Computed values

MgRuBi in P4/nmm by DFT (r2SCAN) -> spectral extent of optical hyperbolicity 0.00 eV, interband ε2 averaged over 800–2500 nm 10
orthorhombic BaLaAg2 in Pmn2_1 by DFT (r2SCAN) -> spectral extent of optical hyperbolicity 0.00 eV, interband ε2 averaged over 800–2500 nm 37